Calculated properties

Within rMS-RPBEl, TiSTe (P2/m) is found to have a DOS near E_F (about ±0.2 eV) of 0.276 states/eV per atom.
Within r²SCAN+D3(BJ), As2Te5 (C2/m) is found to have a unit-cell edge length a of 14.01 angstrom, a lattice parameter b of 4.005 angstrom and a c-axis lattice parameter of 9.481 angstrom.
Within HSE06+D3, a sheet of InGa5Se2S4 (Cm) (2 layers) is found to have a mean NN distance of 2.379 angstrom, a thickness between the outermost atoms of 13.01 angstrom and a mean interlayer distance of 8.104 angstrom.
Within DFT (r2SCAN), Tl_Sn (next to 1 Ge and 3 Sn) in Sn5Ge4Si3 (Cm) (sublattice concentration 1/15) is found to have a unit-cell edge length a of 15.82 angstrom, a lattice parameter b of 4.169 angstrom, a c-axis lattice parameter of 10.18 angstrom, an average distance from the dopant site to its 4 nearest neighbors of 2.715 angstrom and a change in cell volume per atom of -0.205 %.
Ta3W3Mo2 (Immm) was studied in DFT (r2SCAN), where its DOS near E_F (about ±0.2 eV) equals 0.462 states/eV per atom.
Within DFT (r2SCAN), Br_P in zincblende BP (sublattice concentration 1/27) is found to have an energy of substitution of 5.58 eV.
the PdNi(11-20) surface (P3m1) (5.3-Å-thick slab) was studied in DFT (r2SCAN), where its vacuum work function equals 4.69 eV.
the TaPd3(001) surface (P21/m) (9.0-Å-thick slab) was studied in DFT (PBEsol), where its DOS near E_F (about ±0.2 eV) equals 0.719 states/eV per atom.
Within hybrid DFT (HSE06), the NaGaSi(11-20) surface (P63/mmc) (4.1-Å-thick slab) is found to have a theoretical lowest direct bandgap of 1.147 eV.
BaZrP2 (R-3m) was studied in DFT (PBEsol), where its DOS near E_F (about ±0.2 eV) equals 0.198 states/eV per atom, its average Fermi velocity equals 5.440 10⁵ m/s, its Voigt–Reuss–Hill shear modulus equals 44.66 GPa, its Young's modulus (Voigt–Reuss–Hill average) equals 112.2 GPa, its C11 equals 123.8 GPa and its C12 equals 36.88 GPa.
Within DFT (r2SCAN), Ga_Hf⁰ (6-fold site) in Hf3GaC2 (P63/mmc) (36-atom supercell, referenced to the pure elements) is found to have a ΔE_f of 5.60 eV.
Within DFT (r2SCAN), Tl_Al in Pt4Pd3Al (C2/m) (sublattice concentration 1/4) is found to have a unit-cell edge length a of 5.565 angstrom, a lattice parameter b of 5.564 angstrom, a c-axis lattice parameter of 8.280 angstrom, an average distance from the dopant site to its 12 nearest neighbors of 2.815 angstrom and a change in cell volume per atom of 1.786 %.
TiCoP (Pnma) was studied in hybrid DFT (HSE06), where its theoretical E_gap equals 0.00 eV.
the CsTlZn2Sb2(11-20) surface (P-3m1) (4.5-Å-thick slab) was studied in DFT (r2SCAN), where its E_vac − E_CBM equals 2.81 eV.
Within DFT (PBEsol), Si substituting for Al in Ta3Ru4Al (P4/mmm) (1 in 4) is found to have an energy of substitution of 0.34 eV.
Co7NiSiGe3 (Pm) was studied in DFT (r2SCAN), where its DOS near E_F (about ±0.4 eV) equals 0.673 states/eV per atom, its spin polarization near E_F equals -37.99 % and its maximum spin magnetic moment on a single atom equals 1.133 μ_B.
Within DFT (r2SCAN), N substituting for O (6-fold site) in orthorhombic La2CoO4 (Cmce) (1 in 16) is found to have an energy of substitution of 3.02 eV.
the Ga2AlP3(010) surface (Cc) (17.3-Å-thick slab) was studied in SCAN (remark: doubtful: it includes the strain energy of another functional's geometry), where its surface energy per unit area equals 1.02 J/m².
the GaAlAs2(11-20) surface (P-3m1) (9.4-Å-thick slab) was studied in DFT-LDA (remark: doubtful: it includes the strain energy of another functional's geometry), where its surface energy per unit area equals 0.86 J/m².
the ScMo2Al4(101) surface (I4/mmm) (4.1-Å-thick slab) was studied in hybrid DFT (HSE06), where its DOS near E_F (about ±0.2 eV) equals 0.473 states/eV per atom.
Within DFT (r2SCAN), Ca2Ta2Ni11Pd (I4/mmm) is found to have a formation energy from the elements of -0.09 eV/atom.
Within DFT-LDA, Rh_i⁰ in SrRhGa6 (P4/mmm) (32-atom simulation cell) is found to have a DOS near E_F (about ±0.4 eV) of 0.376 states/eV per atom.
Al substituting for Si in Mg3Si2 (P4/mbm) (1 in 16) was studied in optPBE-vdW, where its DOS near E_F (about ±0.4 eV) equals 0.279 states/eV per atom.
Within DFT (r2SCAN), C54 TiSi2 (Fddd) is found to have a DOS near E_F (about ±0.4 eV) of 0.336 states/eV per atom.